Calculated properties

Task: estimate the r2SCAN meta-GGA result for NiSi (space group Pnma) (MnP-type structure, axes b < a < c, in biaxial tension in (010), equal strains in the plane, free along its normal) (remark: not well converged with the k-mesh, so an early peak may not be real).
Answer: mean in-plane true stress (at 20% biaxial strain) -0.90 GPa

Task: estimate the BEEF-vdW on rescaled rev-vdW-DF2 geometries result for Ni-substituted RhAl(110) (one Al replaced in the terminating Al/Rh plane) (remark: the same calculation in rev-vdW-DF2 missed its lab check on pure metals).
Answer: substitution energy (Ni taken from ferromagnetic solid Ni, Al returned to solid Al) 2.10 eV and segregation energy (from the like site 4.3 Å deep, negative if this site is favored) 0.02 eV

Q: What does ωB97X-D3(BJ) give for the transition state of the gas-phase ligand exchange WH2Cp2 + AlH3 → WH3Cp + AlH2Cp (triplet path, step 1 of 2)?
A: The Al-C distance (bond that the reaction forms) is 2.73 Å and the Al-C Mayer bond order (bond that the reaction forms) is 0.24.

Q: What does CCSD(T)//ωB97X-D3(BJ) give for the gas-phase dissociation AsO2 → AsO + O (remark: not checked against measurements)?
A: The bond dissociation energy at 0 K is 3.63 eV.

Task: estimate the r2SCAN meta-GGA result for Mo on Cu's site in Cu (space group Fm-3m) (remark: not checked against measurements).
Answer: solution energy (against bulk Mo) 1.91 eV

Q: What does r2SCAN meta-GGA give for the V_Si–F_C pair in 4H-carborundum (space group P63mc) (on the hexagonal site of Si and the quasi-cubic site of C, net spin 1 μB at charge +2 and 2 μB at charge +1) (remark: may be a broken-symmetry spin state; such values missed their lab check)?
A: The relaxation energy (charge +2, from the geometry of charge +1) is 0.25 eV, the Huang Rhys factor (charge +2, from the geometry of charge +1) is 3.7, the effective phonon energy (charge +2, along the +2/+1 configuration coordinate) is 54 meV, the relaxation energy (charge +1, from the geometry of charge +2) is 0.25 eV, the Huang Rhys factor (charge +1, from the geometry of charge +2) is 3.7 and the effective phonon energy (charge +1, along the +2/+1 configuration coordinate) is 55 meV.

Q: What does r²SCAN+rVV10 give for Ba/F co-substituted rutile TiO2 (1 Ti-site Ba and 2 O-site F per 16 f.u.) (lowest arrangement found, stress-free, space group P1, the ideal rutile cell's axes a ≤ b) (remark: not checked against measurements; the rutile cell is partly reconstructed; the rutile cell can't hold a distortion that may lower it)?
A: The lattice constant a is 4.645 Å, the lattice constant b is 4.663 Å, the lattice constant c is 3.028 Å, the volume per formula unit is 32.78 Å³ and the largest deviation of a cell angle from 90° is 1.0 degrees.

Task: estimate the transition-state theory on optB88-vdW//r²SCAN+rVV10 result for the reaction N-H* + HfCl4 → N-HfCl3* + HCl at a full inhibitor layer of trichloro(propyl)silane (bound by Si(nPr)Cl3 + H* → SiC3H7Cl2* + HCl; 2.6 per nm²) on amorphous Si3N4 with 4.3 NH2 and 4.3 NH per 100 Å² of surface (1.16 nm² cell, gas at 10 Pa) (remark: not checked against measurements; an unconfirmed saddle; its edge-sharing tetrahedra may be unusually reactive; one patch of a glass that a learned potential made; the slab has a lower form; with estimated vibrations).
Answer: Arrhenius activation energy of the reaction from the adsorbed state (250 °C) 2.16 eV, log10 of the rate constant of the reaction from the adsorbed state in s⁻¹ (250 °C) -7.7, log10 of the reverse rate constant in s⁻¹ (250 °C) 3.6 and log10 of the reaction probability per collision (250 °C) -18.7

Task: estimate the GGA-PBEsol result for V_Rh-mediated Pt_Rh diffusion in fcc metallic rhodium (path: the lowest for long-range travel) (remark: a rival form or path lies close; this method missed its lab check).
Answer: migration volume (positive if pressure raises the barrier) 2.8 Å³, slope of the migration barrier with tensile biaxial strain in the (111) plane (minimum over orientations) -91 meV/%, slope of the migration barrier with tensile biaxial strain in the (111) plane (maximum over orientations) -63 meV/%, slope of the migration barrier with tensile strain under uniaxial stress along [100] (minimum over orientations) -139 meV/% and slope of the migration barrier with tensile strain under uniaxial stress along [100] (maximum over orientations) 39 meV/%

Task: estimate the RPBE//rev-vdW-DF2 result for β-palladium dichloride (space group R-3) (remark: not checked against measurements; counts from a falsely ferromagnetic state of an element; has imaginary modes).
Answer: formation energy -0.43 eV per atom
Experimentally, PdCl2 (hexagonal) has a formation enthalpy of -173.2 kJ/mol (298 K).

Task: estimate the DFT-LDA result for Ba-substituted perovskite SrTiO3 (3 Ba on Sr sites per 4 formula units) (lowest arrangement found, (111) film clamped to the lattice of SrRuO3, space group Pm, pseudocubic axes a ≤ b ≤ c) (remark: the same calculation in PBEsol on the r2SCAN+rVV10 structure missed its lab check; for one orientation of the dopants).
Answer: optical permittivity along a 6.51, optical permittivity along b 6.48 and optical permittivity along c 6.48

Task: estimate the transition-state theory on optB88-vdW//r²SCAN+rVV10 result for the reaction O-H* + MoCl5 → O-MoCl4* + HCl at a full inhibitor layer of acetic acid (bound by AcOH + OH* → C2H3O2* + H2O; 5.4 per nm²) on amorphous Al2O3 with 7.2 OH per nm² (1.11 nm² cell, gas at 10 Pa) (remark: not checked against measurements; a higher saddle may lie on the way; a product has no bond to the surface, and might desorb; a surface atom is drawn up, over an unknown barrier; an unconfirmed saddle; one patch of a glass that a learned potential made; other bonds change too; the reference layer relaxed to a lower form; the slab has a lower form; with estimated vibrations).
Answer: log10 of the net rate per site in s⁻¹, ignoring competing reactions (250 °C) -17.4, log10 of the net rate per site in s⁻¹, ignoring competing reactions (400 °C) -14.1 and log10 of the net rate per site in s⁻¹, ignoring competing reactions (550 °C) -11.9